compound, space group, system, theory, remark, electron effective mass m* [m_0]
MgZnO₂, #156, -1% (101̄0) biaxial strain, GGA-PBEsol, -, 0.29
HfSnSi₂O₈, #119, -, GGA-PBE, -, 0.41
Mg₃Zn₅SSe₇, #6, -, TPSS, -, 0.15
Sr3ZrTi2O9, P-3m1, +2.25% shear strain between [11-20] and [0001], optB88-vdW, -, 0.62
CSiO4, P21, -, LDA, -, 0.59
CsLiH₂O₂, #6, -, GGA-PBEsol, -, 0.51
InGaSe₂, -, freestanding sheet, LDA, -, 0.15
CdMnTe2, Cm, +1.5% biaxial strain in the (001) plane, LDA, -, 1.13
Sn2HfTiO6, Amm2, +2.4% uniaxial strain along [001], LAK, doubtful, 1.35
Sr₃ZrHfTiO₉, #38, -0.75% (100) biaxial strain, r²SCAN, -, 0.78
Ga₂Al₂PAs₃, #8, uniaxial strain ∥ [100]: +2%, PBE+D4, -, 0.08
MgZn₅O₆, #156, -1% (0001) biaxial strain, GGA-PBE, -, 0.20